Simulation summary

- Al2 In3 P5 (No. 160): PBEsol elastic constant C13 41.70 GPa, elastic constant C33 140.7 GPa, elastic constant C44 32.06 GPa, median energy of the optical transitions 4.226 eV, Poisson's ratio (Hill average) 0.288, Vickers hardness (empirical estimate) 5.533 GPa
- Ba2 Cd1 H6 (No. 139): PBEsol electron effective mass 0.43 m_e